Calculated properties

formula; system; functional; remark; C_Q (e²qQ/h) of ¹⁷O [MHz]
non-crystalline InGaZnO4 formed by cooling at 270 kelvin per picosecond; "O atom (bonded to 1 In, 1 Ga and 2 Zn; 3.09 Å from the defect) at an O vacancy (charge +2; the missing O was bonded to 2 In and 1 Zn; nearest metals Zn at 2.0 Å, In at 2.5 Å, In at 2.6 Å, Zn at 2.8 Å and Zn at 3.0 Å)"; HSE06 on r2SCAN geometries; "such values missed their lab check; a learned potential made the glass; includes a lasting rearrangement of the glass"; 2.31